First-principles data

Hf2NiSi2 [Immm] by SevenNet-0 (machine-learned potential) -> wavenumber of the lowest-lying optical phonon at the Brillouin zone centre (negative if imaginary) 80.73 1/cm
Mg4NiRh [Cmmm], biaxially strained by -3% in the (010) plane by r²SCAN -> atomic volume 16.1 Å^3/atom
Na2SnTeO6 [R3], uniaxial [0001] strain of +2% by GGA-PBEsol -> total (electronic + ionic) dielectric constant 8.3
HfZrCS [P63mc] by PET-MAD-S 1.6 (machine-learned potential) -> atomic volume 15.2 Å^3/atom
Ca3SnF2 [Cmcm] by r2SCAN+D3(BJ) (remark: doubtful) -> conduction-band effective mass 0.66 m_e
NaCd2GaO4 [I-42m] by r2SCAN+rVV10 (remark: doubtful: it relaxed to a cell whose proportions differ from the given one's by over 8%) -> m_h* (harmonic average over directions) 0.655 m_e
Cd2ZnTe3 [Imm2] by Stillinger-Weber (force field) -> atomic volume 32.0 Å^3/atom
Nb2Pt [I4/mcm], biaxially strained by +1.6% in the (001) plane by LDA -> calculated bandgap 0.00 eV [lab value: unstrained Nb2Pt (P42/mnm): band gap = 0 eV (a metal, no gap)]
Lu2Ge2O7 [Fd-3m], using the Lu2Si2O7 cell parameters by PBEsol+D3(BJ) -> calculated bandgap 4.45 eV
Cu4AlGaS6 [Cm], +2.4% biaxial strain in the (001) plane by PET-OMAD-S (machine-learned potential) -> wavenumber of the lowest-lying optical phonon at the Brillouin zone centre (negative if imaginary) 61.18 1/cm
ilmenite-type MnNiO3 [R-3], biaxially strained by -3% in the (0001) plane by HSE -> highest spin moment of any atom 2.626 Bohr magnetons, strain-induced change in total energy 23.11 meV per atom, average in-plane stress (tensile positive) -13.52 GPa [lab value: unstrained MnNiO3 (R-3): ordered moment = 2.2 μB (for Mn, neutron diffraction)]
LaYIrPd [F-43m] by SCAN -> E_f -0.85 eV per atom